Computed values

Calculations on SnZn₄Ge₃O₁₂ (space group No. 8) with PBE yield an average nearest-neighbor distance around Ge (CN = 4) of 1.772 Å and an average nearest-neighbor distance around Sn (CN = 4) of 1.954 Å.
Calculations on Si₆Ge₅C (space group No. 5) with PBEsol yield an average nearest-neighbor distance around Ge (CN = 4) of 2.400 Å and an average nearest-neighbor distance around C (CN = 4) of 1.981 Å.
Calculations on V2CoNiSiGe (space group I212121) with PBE yield an average nearest-neighbor distance around Ge (CN = 4) of 2.410 Å.
With PBEsol, we obtain for Sn₂SiGeS₄Se₄ (space group No. 5) an average nearest-neighbor distance around Ge (CN = 4) of 2.295 Å and an average nearest-neighbor distance around Si (CN = 4) of 2.207 Å.
Calculations on Sn₂SiGeO₈ (space group No. 1) with PBE yield an average nearest-neighbor distance around Ge (CN = 4) of 1.761 Å.
Calculations on SnGeO₄ (space group No. 3) with PBE yield an average nearest-neighbor distance around Ge (CN = 4) of 1.774 Å.
With PBE, we obtain for GeSiN₂O (space group No. 9) an average nearest-neighbor distance around Ge (CN = 4) of 1.827 Å.
Calculations on Si₅C₃SnGe (space group No. 8) with PBE yield an average nearest-neighbor distance around Ge (CN = 4) of 2.418 Å and an average nearest-neighbor distance around Sn (CN = 4) of 2.589 Å.